First-principles data

Compound, Symmetry, System, Method, Remark, Result
SnHfBaSrO₆, "P4/mmm, No. 123", -, MACE-MPA-0 (machine-learned potential), without LO-TO splitting, ω_max(Γ) 733 cm⁻¹
hafnium titanate, "C2, No. 5", "+2% biaxial strain parallel to (001), zero out-of-plane strain", B3LYP, -, computed min. direct gap 4.873 eV
Mg₃HgS₃Se, "P3m1, No. 156", -, MACE-MPA-0 (machine-learned potential), -, incompressibility 51 GPa
monoclinic cobalt diantimonide, -, (001) plane strained biaxially by +2%, DFT-PBE, -, D(E) averaged from about 0.4 eV below to about 0.4 eV above E_F 0.293 states/eV per atom